DFT results

When Cd2ZnF6 [Immm] (at 6 GPa) is calculated with rev-vdW-DF2, the calculated Eg (direct) is 3.296 eV.